Computed values

an O vacancy with added N near the interface of amorphous Al2O3 on amorphous InGa3Zn2O8, 0.8 Å into the amorphous InGa3Zn2O8 from interface 2 by HISS (remark: one site in one model; a metastable level in HSE06; includes a wider rearrangement of the stack; the same calculation in HSE06 missed its lab check) => +3/+2 CTL referenced to the VBM of amorphous InGa3Zn2O8 2.30 eV, +2/+1 CTL referenced to the VBM of amorphous InGa3Zn2O8 1.72 eV
O vacancy plus added NH near the interface between amorphous HfO2 and the amorphous InGa3Zn2O8 beneath it, d_int = 0.7 Å (in a-InGa3Zn2O8, from interface #1) by HISS (remark: one site in one model; a metastable level in HSE06; the passivant doesn't stay bonded at the defect; the same calculation in HSE06 missed its lab check) => +1/0 CTL referenced to the VBM of amorphous InGa3Zn2O8 2.08 eV